Ru(Me-amd)2(CO)2 adsorbed on Al-terminated RuAl(100) precovered with 1.9 Me-amd per nm², 1.61 nm² cell, Me-amd: N,N'-dimethylacetamidinate by rev-vdW-DF2 => longest ruthenium-carbon bond length in the adsorbate 1.98 Å, longest carbon-oxygen bond length in the adsorbate 1.28 Å
interstitial H near the pseudomorphic In0.5Ga0.5As/InP(001) interface, 3.1 Å into the In0.5Ga0.5As from interface 1, bonded to 1 As at charge +1, bonded to 1 Ga at charge -1, Fermi level at the VBM of In0.5Ga0.5As, against H2 molecules by HISS (remark: one site in one model; not checked against measurements) => formation energy, charge state +1 0.44 eV, formation energy, charge state 0 1.73 eV, formation energy, charge state -1 2.34 eV